Calculated properties

formula	space group	case	theory	remark	result
Bi4As2Se3	#164	strontium incorporated on the bismuth sublattice	a hydrogen-like model (on r²SCAN+rVV10's band mass)	a hydrogen-like estimate	acceptor level above the VBM 0.00 eV; depth of the defect's deepest level from the nearer band edge 0.00 eV
ordered CdTe0.5Se0.5	#160	-	DFT-HSE06	-	theoretical smallest valence-to-conduction band separation at the same k-point 1.06 eV; theoretical SOC-corrected band gap 0.77 eV